First-principles data

At the r2SCAN+rVV10 level, an unsupported (-111) nanosheet comprising 6 cationic layers of m-ZrO2 (P21/c) (H2O coverage of 2 per 44 Å² on each side) (remark: not checked against measurements) shows a ⟨dM–OH⟩ for surface μ_2-OH of 2.21 Å, a ⟨q_Bader⟩ of μ_2-OH at the surface of -0.70 e, an average bond length of surface H2O bonded to 1 metal atom of 2.31 Å and a mean Bader charge qB of surface H2O ligands bound to 1 metal centre of 0.01 e.
According to r2SCAN+rVV10, a free-standing Hf0.5Zr0.5O2 slab (parent phase: polar orthorhombic Pca21, orientation: (111), cation layers: 8) (c-axis polarization, alternating hafnium and zirconium planes, H2O uptake of 4 per 45 Å² per side) (remark: not checked against measurements) has a mean metal–OH distance for OH bonded to 2 metal atoms at the positive polar face of 2.20 Å, a mean Bader charge on OH bonded to 2 cations at the positive polar face of -0.71 e, a mean metal–OH distance for OH bonded to 3 metal atoms at the positive polar face of 2.29 Å, a mean Bader charge on OH bonded to 3 cations at the positive polar face of -0.70 e, a mean bond length ⟨d⟩ between H2O and its 1 cation neighbour on the face with positive bound charge of 2.42 Å and an average net Bader charge of 1-fold cation-coordinated H2O at the positive polar surface of -0.01 e.